| formula | symmetry | system | method | remark | result |
|---|---|---|---|---|---|
| GeSe | - | free-standing 2D crystal, +1.5% biaxial strain in its plane | DFT (PBE) | - | energy relative to the unstrained structure 2.365 meV/atom; avg. in-plane σ2D (tension > 0) 0.721 N/m |
| Zr2NbWC4 | C2/m | +2.4% uniaxial strain along [100], other dimensions held | PET-OMat-S (machine-learned potential) | - | energy relative to the unstrained structure 9.827 meV/atom; axial stress under uniaxial loading (tensile positive) 10.95 GPa |
| RuCoPtSi6 | Imm2 | +1% biaxial strain in the (100) plane | CHGNet 0.3.0 (machine-learned potential) | doubtful: it relaxed to a cell whose proportions differ from the given one's by over 8% | energy relative to the unstrained structure 1.868 meV/atom; direction-averaged in-plane stress σip (positive for tension) 1.837 GPa |
| CoPtNi | Imm2 | +1% biaxial strain in the (001) plane | MACE-MPA-0 (machine-learned potential) | - | energy relative to the unstrained structure 3.048 meV/atom; direction-averaged in-plane stress σip (positive for tension) 3.790 GPa |
| Ga5AlP6 | P3m1 | +0.5% uniaxial strain along [1-100] | MACE-MPA-0 (machine-learned potential) | - | energy relative to the unstrained structure 0.179 meV/atom; axial stress under uniaxial loading (tensile positive) 0.548 GPa |
| Cu2FeSSe2 | P3m1 | +2% uniaxial strain along [11-20], other dimensions held | PET-OMat-S (machine-learned potential) | - | energy relative to the unstrained structure 1.452 meV/atom; axial stress under uniaxial loading (tensile positive) 1.842 GPa |
| dhcp Pd | P63/mmc | +3% biaxial strain in the (0001) plane | MEAM (force field) | - | energy relative to the unstrained structure 20.39 meV/atom; direction-averaged in-plane stress σip (positive for tension) 6.701 GPa |
| ordered Hf0.75Zr0.25O2 | P-42m | -1% biaxial strain in the (001) plane | DFT (PBEsol) | - | energy relative to the unstrained structure 4.436 meV/atom; direction-averaged in-plane stress σip (positive for tension) -6.236 GPa |
| Fe2AlB2 MAB phase | - | +1.6% biaxial strain in the (001) plane | MACE-MPA-0 (machine-learned potential) | - | energy relative to the unstrained structure 5.447 meV/atom; direction-averaged in-plane stress σip (positive for tension) 6.006 GPa |
| ordered Al0.5Ga1.5O3 | R3 | +2% biaxial strain in the (0001) plane | GFN1-xTB (tight binding) | - | energy relative to the unstrained structure 7.455 meV/atom; direction-averaged in-plane stress σip (positive for tension) 5.644 GPa |
| NiTe | - | sheet, +2.4% biaxial strain in its plane | DFT (PBE) | doubtful | energy relative to the unstrained structure 5.584 meV/atom |
| Cr3Si-type Nb3Al | - | -1% biaxial strain in the (110) plane | r2SCAN meta-GGA | doubtful | energy relative to the unstrained structure -0.968 meV/atom |
| SnPb2SiGe4 | Amm2 | +0.75% biaxial strain in the (010) plane | SevenNet-l3i5 (machine-learned potential) | - | energy relative to the unstrained structure 0.721 meV/atom; direction-averaged in-plane stress σip (positive for tension) 0.529 GPa |
| ordered Sn0.4Si0.6C | Cm | +2.4% uniaxial strain along [010], other dimensions held | DFT (PBE) | - | energy relative to the unstrained structure 7.776 meV/atom; axial stress under uniaxial loading (tensile positive) 8.282 GPa |
| ZrGe2SiO8 | Cmmm | +1.6% biaxial strain in the (001) plane, other dimensions held | revPBE | - | energy relative to the unstrained structure 5.543 meV/atom; direction-averaged in-plane stress σip (positive for tension) 5.079 GPa |
| MgSiO3 | C2/m | +3% biaxial strain in the (100) plane | MACE-MPA-0 (machine-learned potential) | - | energy relative to the unstrained structure 17.45 meV/atom; direction-averaged in-plane stress σip (positive for tension) 8.670 GPa |
| CrN | I4/mmm | -1.2% biaxial strain in the (001) plane | MACE-MPA-0 (machine-learned potential) | - | energy relative to the unstrained structure 2.997 meV/atom; direction-averaged in-plane stress σip (positive for tension) -4.972 GPa |
| gamma′-Cu3Al | - | +1% biaxial strain in the (010) plane, other dimensions held | EAM (force field) | - | energy relative to the unstrained structure 2.258 meV/atom; direction-averaged in-plane stress σip (positive for tension) 2.886 GPa |
| wurtzite HgTe | P63mc | +2.4% biaxial strain in the (11-20) plane, other dimensions held | SevenNet-l3i5 (machine-learned potential) | - | energy relative to the unstrained structure 9.635 meV/atom; direction-averaged in-plane stress σip (positive for tension) 1.655 GPa |
| Ca3In | Fm-3m | +2% biaxial strain in the (001) plane, other dimensions held | MACE-MPA-0 (machine-learned potential) | - | energy relative to the unstrained structure 3.326 meV/atom; direction-averaged in-plane stress σip (positive for tension) 0.782 GPa |
| ordered Hg0.5Zn0.5Te | P-4m2 | -1.5% biaxial strain in the (110) plane | Stillinger-Weber (force field) | - | energy relative to the unstrained structure 2.416 meV/atom; direction-averaged in-plane stress σip (positive for tension) -0.843 GPa |
| In2AlGaO6 | R3 | -1.2% biaxial strain in the (0001) plane | DFT (PBE) | - | energy relative to the unstrained structure 4.119 meV/atom; direction-averaged in-plane stress σip (positive for tension) -4.688 GPa |
| CdHgSTe | P3m1 | +1% uniaxial strain along [0001], other dimensions held | Stillinger-Weber (force field) | - | energy relative to the unstrained structure 0.763 meV/atom; axial stress under uniaxial loading (tensile positive) 0.839 GPa |
| ordered SnS0.5Se0.5 | - | free-standing 2D crystal, +3.2% uniaxial strain in its plane, at right angles to a shortest lattice vector | DFT (PBE) | - | energy relative to the unstrained structure 0.966 meV/atom; uniaxial stress (tension positive) 0.529 N/m |